Simulation summary

crystal, symmetry, theory, theoretical band gap [eV], measured
orthorhombic copper iodide, Pbam, HSE06, 2.8, "CuI (zincblende, F-43m): band gap 3.1 eV"